AgCdSb3 (I4mm) by rVV10 -> density of states within about 0.2 eV of the Fermi level 0.468 states/eV per atom
Ti2SiGe (C2/m) by r2SCAN+SOC -> density of states within about 0.2 eV of the Fermi level 0.511 states/eV per atom, mean Fermi velocity 3.586 10⁵ m/s